Computed values

NiZn4 [I4/mmm, #139]
functional: PET-OMat-S (machine-learned potential)
remark: without LO-TO splitting
highest Γ-point phonon frequency: 239 cm⁻¹